Calculated properties

Crystal & Space group & Method & Remark & Atomic volume [Å^3/atom] \\
\hline
RuCo & P2/m, #10 & AM05 & doubtful & 11.7 \\
Ti₂PdAu & Pmm2, #25 & DFT-PBEsol & - & 15.6 \\